Formula, Symmetry, Case, Theory, Remark, Result
additional lithium atom in the amorphous HfO2 matrix, -, "in the +1 charge state, mean over the most stable site of each cell", r²SCAN, a learned potential made the glass, Bader partial charge of lithium 0.89 e; total magnetic moment 0.0 μ_B
W-site Li in amorphous Ru46W28N26, -, averaged over sites, r²SCAN, a learned potential made the glass, "Bader partial charge of lithium 0.86 e; atomic volume of Li from Bader analysis 3.0 Å^3; magnetic moment of the lithium atom, m(Li) 0 μ_B; nearest-neighbor distance of Li 1.96 Å"
RhAl, Pm-3m, Li on Al's site, r²SCAN, -, "partial charge on lithium from Bader analysis 0.84 e; Li site moment, m(Li) 0 μ_B; Ω_rel -2.7 Å^3; nearest Li–Rh separation 2.61 Å; nearest Li–Al separation 2.94 Å"